Calculated properties

compound	space group	system	measured	theory	result
Fe2Co3Pd3	P-1	-	-	HSE	net magnetic moment μ 1.64 Bohr magnetons per atom
PtPd2Te6	P-3m1	-	-	HSE	average DOS within approximately ±0.4 eV of the Fermi level 0.365 states/eV per atom
monoclinic MgAgInS<sub>3</sub>	Cm, No. 8	-	-	r²SCAN	atomic volume 23.9 Å³/atom
ScTaO4	Cmmm	-	-	GGA-PBEsol	atomic volume 11.8 Å³/atom
Ca3Mg2Ga4	C2/m	neutral H interstitial, 27-atom cell	-	GGA-PBEsol	average DOS within approximately ±0.4 eV of the Fermi level 0.447 states/eV per atom
tetragonal CsMgBi	P4/nmm, No. 129	-	-	PET-MAD-S 1.6 (machine-learned potential)	shear modulus (VRH average) 11.92 GPa; polycrystalline Young's modulus (Hill) 29.28 GPa; C<sub>11</sub> 41.67 GPa; C<sub>12</sub> 5.64 GPa; C<sub>13</sub> 10.50 GPa; C<sub>33</sub> 26.54 GPa
wurtzite gallium(III) nitride	P6<sub>3</sub>mc, No. 186	tellurium incorporated on the gallium sublattice, 1/18 substitution	undoped GaN (hexagonal, P63mc): band gap 3.5 eV (0 K)	HSE	calculated widest DOS gap near the Fermi level E<sub>F</sub> 1.125 eV; calculated ε(lowest unoccupied) − ε(highest occupied) 0.000 eV; net magnetic moment of the simulation cell (spin only) 1 μ_B; maximum spin magnetic moment on a single atom 0.358 μ_B
tetragonal RhCo<sub>2</sub>Ni<sub>2</sub>Al<sub>5</sub>(101) slab	P4/mmm, No. 123	slab thickness = 11.2 Å	-	PET-OMat-S (machine-learned potential)	surface energy σ 2.37 J/m²